Simulation summary

compound & symmetry & system & method & remark & smallest-magnitude principal value of the ¹⁴N hyperfine tensor [MHz] & intermediate-magnitude principal value of the ¹⁴N hyperfine tensor [MHz] & principal ¹⁴N hyperfine coupling constant of largest magnitude [MHz] & core-polarization contribution to the ¹⁴N isotropic hyperfine coupling constant [MHz] \\
\hline
β-N4Si3 & P6_3/m & defect pair of a phosphorus dopant on a silicon site and a phosphorus dopant on a silicon site, charge -1, spin 1/2, about C1 symmetry, nucleus: N with 3 Si at 1.72 to 1.74 Å, 3.04 Å from the atom with the most spin & HSE06 & this charge is never the stable one & 2.78 & 2.86 & 8.04 & -1.55 \\